First-principles data

Compound	Space group	System	Theory	d_min(Pt–Sb), q = 0 [Å]	Magnitude of the Pt displacement from its lattice site for defect charge 0 [Å]	d_min(Pt–Sb), q = -1 [Å]	Magnitude of the Pt displacement from its lattice site for defect charge -1 [Å]	d_min(Pt–Sb), q = -2 [Å]	Magnitude of the Pt displacement from its lattice site for defect charge -2 [Å]
zinc-blende gallium antimonide	F4̄3m	substitutional Pt impurity at the Ga site	r2SCAN+rVV10	2.56	0.10	2.55	0.05	2.54	0.04